Calculated properties

Calculations on Au on Si's site next to In on Si's site in diamond cubic Si (Fd-3m) (charge 0, spin 1, about C3v symmetry, nucleus: Si with 4 Si at 2.34 to 2.36 Å, 3.93 Å from the atom with the most spin, mean of 6 alike) with r2SCAN on HSE06 geometries (remark: the ground state is unsure; the isotropic part lacks core polarization) yield a ²⁹Si isotropic hyperfine coupling constant of -5.18 MHz and a silicon-29 dipolar hyperfine coupling constant (A∥ − A_iso)/2 of -1.81 MHz. Calculations on the band of the symmetric C-H stretch of CH3 bonded to O (the higher in wavenumber of 2 such; one mode per cell) at the reacting site after the step O-H* + O-Hf(OMe)3* → (O)2Hf(OMe)2* + MeOH (earlier: Hf(OMe)4 monomer binds at O-H and loses OMe as MeOH) on amorphous SiO2 with 4.1 OH per nm² (1.5 nm² cell) with r2SCAN+rVV10 (remark: one small patch, and a learned potential made the glass; the product may have lower forms) yield a mean bond length ⟨r⟩ of the stretching bonds of 1.094 Å and a Cartesian interatomic force constant along the bond of 29.4 eV/Å².